DFT results

PBE run on LaCuCoSn2 in P4/nmm finished: calculated band gap on the k-point mesh, which may exceed the true gap (0 if below 0.1 eV) = 0.00 eV
PBE+U run on Ca2CrOF6 in Cc, no. 9 finished: calculated band gap on the k-point mesh, which may exceed the true gap (0 if below 0.1 eV) = 0.92 eV
r2SCAN run on CuCoGeO4 in Imma, no. 74 finished: calculated band gap on the k-point mesh, which may exceed the true gap (0 if below 0.1 eV) = 0.00 eV
PBE+U run on Sn2VO4 in P42/mbc finished: calculated band gap on the k-point mesh, which may exceed the true gap (0 if below 0.1 eV) = 0.77 eV